DFT results

With DD-r2SCAN, we obtain for the (B_Si + Co_i) complex in diamond cubic silicon (most stable geometry for each charge state) a relaxation volume ΔV_rel of the 0 charge state of -13.5 Å3, a dE_f/dε for biaxial strain in the (001) plane, tension positive, q = 0 of 105 meV/%, a strain sensitivity of the defect formation energy under [110] uniaxial tensile stress, signed minimum over orientations (q = 0) of 38 meV/% and a strain derivative of the defect formation energy for uniaxial stress along [110] (tensile strain positive), charge state 0, maximum over defect orientations of 61 meV/%. With RPBE on rescaled rev-vdW-DF2 geometries, we obtain for Si in-diffusion at Al/Ni-terminated NiAl(110) (1.4 Si atoms/nm², from its most stable site on the surface to that 2.15 to 4.3 Å deep) (remark: not checked against measurements) an effective barrier for the overall process, ZPE not included of 3.73 eV. Calculations on N_O in a-InGaZnO4 (cooling rate 270 K/ps) (net charge 0, bond distances: N-Ga 1.91 Å, N-In 2.13/2.26 Å) with DFT (r2SCAN) (remark: a learned potential made the glass) yield a Bader partial charge on that nitrogen of -1.13 e. Calculations on In_W in W(100) (site depth 4.6 Å) with RPBE on rescaled rev-vdW-DF2 geometries (remark: the same calculation in rev-vdW-DF2 missed its lab check on pure metals) yield an E_form(In_W) with respect to InH3(g) − 3/2 H2(g) and solid W of 0.67 eV. Calculations on the (Mg_Si + H_i) complex in low quartz (silicon dioxide) (net magnetization 1 μB (q = 0), 0 μB (q = -1)) with HISS (remark: one vibration describes it poorly; such values missed their lab check) yield a Huang-Rhys parameter for charge state 0, from the relaxed geometry of charge state -1 of 38, an effective vibrational energy ħΩ of the charge 0 state along the 0/-1 configuration coordinate of 30 meV, a Huang-Rhys parameter for charge state -1, from the relaxed geometry of charge state 0 of 53, an effective vibrational energy ħΩ of the charge -1 state along the 0/-1 configuration coordinate of 31 meV and an emission linewidth at 0 K for electron capture by the 0 charge state of 0.65 eV. Calculations on CHNH2 adsorbed on the Si-terminated NbSi2(10-12) surface with RPBE//rev-vdW-DF2 (remark: the same calculation in rev-vdW-DF2 missed its lab check; the surface itself rearranges) yield a formation energy E_f with respect to gaseous CH4, NH3 and H2 of 1.71 eV. With r2SCAN+rVV10, we obtain for a vacuum-separated ZrO2 (112) slab containing 8 cation planes and constructed from the tetragonal structure (space group P42/nmc) (Miller indices refer to a 3.6 × 3.6 × 5.2 Å cell, 1 O per 37 Å² cell on each surface replaced by 2 Cl each) (remark: not checked against measurements) a bulk energy of the parent phase with respect to monoclinic P21/c bulk of 60.9 meV per cation. Calculations on the etch step (*Ge)(*GeH)2GeF + HF(g) → (*Ge)(*GeH)GeF2 + *GeH2 (HF breaking the Ge-Ge chain bond) on Ge(110):H (1 H per top Ge) (1.36 nm² slab model) with HSE06-D3(BJ)//r2SCAN+rVV10 (remark: r2SCAN+rVV10 missed its lab check on barriers) yield an E(TS) − E(adsorbed reactants) of 2.22 eV, a ΔE‡ measured from the separated reactants of 1.81 eV and a backward barrier of 1.25 eV.